Computed values

Within HSE06, a (11-20)-oriented surface of Mg<sub>2</sub>P<sub>2</sub>Sr (P-3m1, no. 164) (t<sub>film</sub> = 12.8 Å) is found to have a calculated energy gap of 2.3 eV.
Within PET-OMat-S (machine-learned potential), a neutral S-on-Pt antisite (site 2 of 2) in TiSnPt2S8 (P2/m) (24-atom cell, from the pure elements) (remark: doubtful: it includes the strain energy of another functional's geometry) is found to have an E<sub>f</sub> of 2.7 eV.
Cd<sub>3</sub>Mg<sub>2</sub>STe<sub>4</sub> (Imm2, no. 44) was studied in HSE06, where its calculated direct band gap equals 1.818 eV.
Within r2SCAN, a (11-20)-oriented surface of AuGeHf<sub>4</sub>N<sub>2</sub> (P-6m2, no. 187) (t<sub>film</sub> = 4.8 Å) is found to have a WF of 3.5 eV.